DFT results

Compound; System; Functional; Remark; Average segregation energy per solute atom, referenced to the solute's most stable site in bulk Mo (negative = bound) [eV]
H at the asymmetric 52.2° grain boundary (3 -4 0)/(2 -11 10) (Σ75) in bcc Mo; lowest arrangement found, 1.34 solute atoms per nm²; RPBE; not checked against measurements; -0.86